Compound; Symmetry; Case; Functional; Computed VBM–CBM gap [eV]
trigonal SrZn2As2; No. 164; with the lattice vectors of SrZn2Sb2; LAK; 0.50